clean W(110) surface, reaction [C4H9S]* + Si(OH)(OtBu)3 → OH* + [C4H9S]Si(OtBu)3 (Si(OH)(OtBu)3 = tris(tert-butoxy)(hydroxy)silane) at a full inhibitor layer of butanethiol (bound by BuSH → C4H9S* + ½ H2; 6.1 per nm²), 1.48 nm² supercell, gas pressure 10 Pa by transition-state theory on rev-vdW-DF2//r2SCAN+rVV10 (remark: not checked against measurements; a surface atom is drawn up, over an unknown barrier; an inhibitor lifts off the surface, over an unknown barrier; from a constrained structure, not a true saddle; with estimated vibrations) → lg(k/s⁻¹) for the reaction starting from the adsorbed state, 250 °C -104.3